Simulation summary

[r2SCAN + spin-orbit coupling] ordered In0.5Al0.5F2 in #15: valence spin splitting = 0.00 meV, valence spin splitting coefficient α = 0.00 eV Å, conduction spin splitting = 0.00 meV, conduction spin splitting coefficient α = 0.00 eV Å
[r2SCAN + spin-orbit coupling] KNb(PO4)2 in C2/c: valence spin splitting = 0.00 meV, valence spin splitting coefficient α = 0.00 eV Å, conduction spin splitting = 0.00 meV, conduction spin splitting coefficient α = 0.00 eV Å
[r2SCAN + spin-orbit coupling] Na2PbHgBr6 in R3: valence spin splitting = 17 meV, valence spin splitting coefficient α = 0.20 eV Å, conduction spin splitting = 7 meV, conduction spin splitting coefficient α = 0.20 eV Å
[r2SCAN + spin-orbit coupling] Ca3P4O13 in #15: valence spin splitting = 0.00 meV, valence spin splitting coefficient α = 0.00 eV Å, conduction spin splitting = 0.00 meV, conduction spin splitting coefficient α = 0.00 eV Å
[r2SCAN + spin-orbit coupling] NaMoO2(PO4) in #14: valence spin splitting = 0.00 meV, valence spin splitting coefficient α = 0.00 eV Å, conduction spin splitting = 0.00 meV, conduction spin splitting coefficient α = 0.00 eV Å
[r2SCAN + spin-orbit coupling] Cs6RaBr8 in #148: valence spin splitting = 0.00 meV, valence spin splitting coefficient α = 0.00 eV Å, conduction spin splitting = 0.00 meV, conduction spin splitting coefficient α = 0.00 eV Å
[r2SCAN + spin-orbit coupling] Sr2GaSiP in #11: valence spin splitting = 0.00 meV, valence spin splitting coefficient α = 0.00 eV Å, conduction spin splitting = 0.00 meV, conduction spin splitting coefficient α = 0.00 eV Å
[r2SCAN + spin-orbit coupling] Ag7NbS6 in #7: valence spin splitting = 6 meV, valence spin splitting coefficient α = 0.12 eV Å, conduction spin splitting = 0.00 meV
[r2SCAN + spin-orbit coupling] Ba2CaAl2P4 in C2/m: valence spin splitting = 0.00 meV, valence spin splitting coefficient α = 0.00 eV Å, conduction spin splitting = 0.00 meV, conduction spin splitting coefficient α = 0.00 eV Å
[r2SCAN + spin-orbit coupling] CaGeS2 in #26: valence spin splitting = 6 meV, conduction spin splitting = 0.00 meV, conduction spin splitting coefficient α = 0.23 eV Å
[r2SCAN + spin-orbit coupling] HgTiTeO6 in #163: valence spin splitting = 0.00 meV, valence spin splitting coefficient α = 0.00 eV Å, conduction spin splitting = 0.00 meV, conduction spin splitting coefficient α = 0.00 eV Å
[r2SCAN + spin-orbit coupling] Sr2As2S5 in Pca21: valence spin splitting = 0.00 meV, conduction spin splitting = 0.00 meV
[r2SCAN + spin-orbit coupling] CaReO3 in #44: valence spin splitting = 4 meV, conduction spin splitting = 14 meV
[r2SCAN + spin-orbit coupling] K2S in #225: valence spin splitting = 0.00 meV, valence spin splitting coefficient α = 0.00 eV Å, conduction spin splitting = 0.00 meV, conduction spin splitting coefficient α = 0.00 eV Å
[r2SCAN + spin-orbit coupling] Ag3VS4 in #31: valence spin splitting = 0.00 meV, valence spin splitting coefficient α = 0.09 eV Å, conduction spin splitting = 7 meV
[r2SCAN + spin-orbit coupling] ordered Hg0.5Cd0.5S in #62: valence spin splitting = 0.00 meV, valence spin splitting coefficient α = 0.00 eV Å, conduction spin splitting = 0.00 meV, conduction spin splitting coefficient α = 0.00 eV Å
[r2SCAN + spin-orbit coupling] Rb5PSe4F2 in #38: valence spin splitting = 0.00 meV, conduction spin splitting = 0.00 meV
[r2SCAN + spin-orbit coupling] BaAg2Se2 in I4/mmm: valence spin splitting = 0.00 meV, valence spin splitting coefficient α = 0.00 eV Å, conduction spin splitting = 0.00 meV, conduction spin splitting coefficient α = 0.00 eV Å
[r2SCAN + spin-orbit coupling] Na5TlSn3 in #14: valence spin splitting = 0.00 meV, valence spin splitting coefficient α = 0.00 eV Å, conduction spin splitting = 0.00 meV, conduction spin splitting coefficient α = 0.00 eV Å
[r2SCAN + spin-orbit coupling] KPF6 in #148: valence spin splitting = 0.00 meV, valence spin splitting coefficient α = 0.00 eV Å, conduction spin splitting = 0.00 meV, conduction spin splitting coefficient α = 0.00 eV Å
[r2SCAN + spin-orbit coupling] Ba6Te5Se in #12: valence spin splitting = 0.00 meV, valence spin splitting coefficient α = 0.00 eV Å, conduction spin splitting = 0.00 meV, conduction spin splitting coefficient α = 0.00 eV Å
[r2SCAN + spin-orbit coupling] SrSiN2 in #64: valence spin splitting = 0.00 meV, valence spin splitting coefficient α = 0.00 eV Å, conduction spin splitting = 0.00 meV, conduction spin splitting coefficient α = 0.00 eV Å
[r2SCAN + spin-orbit coupling] Cs3RbV2O7 in C2/m: valence spin splitting = 0.00 meV, valence spin splitting coefficient α = 0.00 eV Å, conduction spin splitting = 0.00 meV, conduction spin splitting coefficient α = 0.00 eV Å
[r2SCAN + spin-orbit coupling] Bi6CrO12 in R-3: valence spin splitting = 0.00 meV, valence spin splitting coefficient α = 0.00 eV Å, conduction spin splitting = 0.00 meV, conduction spin splitting coefficient α = 0.00 eV Å
[r2SCAN + spin-orbit coupling] ZnTiF6·6H2O in R-3: valence spin splitting = 0.00 meV, valence spin splitting coefficient α = 0.00 eV Å, conduction spin splitting = 0.00 meV, conduction spin splitting coefficient α = 0.00 eV Å
[r2SCAN + spin-orbit coupling] RbPbTaO4 in P21/m: valence spin splitting = 0.00 meV, valence spin splitting coefficient α = 0.00 eV Å, conduction spin splitting = 0.00 meV, conduction spin splitting coefficient α = 0.00 eV Å
[r2SCAN + spin-orbit coupling] C13H18N2O2S in #2: valence spin splitting = 0.00 meV, valence spin splitting coefficient α = 0.00 eV Å, conduction spin splitting = 0.00 meV, conduction spin splitting coefficient α = 0.00 eV Å
[r2SCAN + spin-orbit coupling] CuScSnSe3 in Cmcm: valence spin splitting = 0.00 meV, valence spin splitting coefficient α = 0.00 eV Å, conduction spin splitting = 0.00 meV, conduction spin splitting coefficient α = 0.00 eV Å
[r2SCAN + spin-orbit coupling] FrAgGeF6 in #149: valence spin splitting = 5 meV, conduction spin splitting = 0.00 meV
[r2SCAN + spin-orbit coupling] RbLiTiS3 in #15: valence spin splitting = 0.00 meV, valence spin splitting coefficient α = 0.00 eV Å, conduction spin splitting = 0.00 meV, conduction spin splitting coefficient α = 0.00 eV Å
[r2SCAN + spin-orbit coupling] RhNbO4 in #109: valence spin splitting = 0.00 meV, conduction spin splitting = 22 meV
[r2SCAN + spin-orbit coupling] BaCuScTe3 in P21/m: valence spin splitting = 0.00 meV, valence spin splitting coefficient α = 0.00 eV Å, conduction spin splitting = 0.00 meV, conduction spin splitting coefficient α = 0.00 eV Å